First-principles data

Ag2TeF6 in P-31m / GGA-PBEsol (remark: doubtful: it relaxed to a cell whose proportions differ from the given one's by over 8%; without LO-TO splitting) / top optical phonon 475 cm⁻¹
ZrTi2AgN in P4/mmm, #123, +2% uniaxial strain along [110] / HSE (remark: without LO-TO splitting) / top optical phonon 619 cm⁻¹
NbMo3 in P4/mmm / r²SCAN (remark: without LO-TO splitting) / top optical phonon 262 cm⁻¹
Nb2RuMo in Pmmm, #47 / PET-OMAD-S (machine-learned potential) (remark: without LO-TO splitting) / top optical phonon 256 cm⁻¹
ScHfZr3 in Cm, #8, +1.6% biaxial strain in the (001) plane / r²SCAN (remark: without LO-TO splitting) / top optical phonon 193 cm⁻¹
PdNi2AgSn2 in Cmmm, +1.6% biaxial strain in the (100) plane / PET-OMat-S (machine-learned potential) (remark: without LO-TO splitting) / top optical phonon 225 cm⁻¹
YScCu2Ga2 in P-3m1, #164, at 3 GPa / r²SCAN (remark: without LO-TO splitting) / top optical phonon 254 cm⁻¹
TiHfSSe3 in P3m1, #156 / rVV10 (remark: without LO-TO splitting) / top optical phonon 305 cm⁻¹
Al4AsSb3 in P-4m2, #115, -1% uniaxial strain along [100] / GGA-PBEsol (remark: without LO-TO splitting) / top optical phonon 348 cm⁻¹
MgBeZn2Te4 in R3m, -0.8% biaxial strain in the (10-10) plane / GGA-PBEsol (remark: without LO-TO splitting) / top optical phonon 474 cm⁻¹
BaMgHg2Al2 in P-3m1, #164, on the lattice of BaMgAu2Al2 / HSE (remark: without LO-TO splitting) / top optical phonon 284 cm⁻¹
NbCo2Cu in P4/mmm, #123, on the lattice of NbRh2Cu / HSE (remark: doubtful; without LO-TO splitting) / top optical phonon 234 cm⁻¹